Computed values

DFT (LDA) gives 1T-tantalum(IV) sulfide (remark: doubtful: it includes the strain energy of another functional's geometry) an energy relative to the trigonal prismatic (2H) structure of 23.21 meV/atom.
WC gives tungsten telluride in #62 (remark: doubtful: it includes the strain energy of another functional's geometry) an energy relative to the trigonal prismatic (2H) structure of -16.01 meV/atom.
PBE+D3(BJ) gives tungsten disulphide in #160 an energy relative to the trigonal prismatic (2H) structure of 0.48 meV/atom.